MnNiPtAl (F-43m) by r²SCAN+rVV10 → E_f -0.7 eV/atom
LaScS2 (R3m) by GGA-PBEsol → E_f -2.1 eV/atom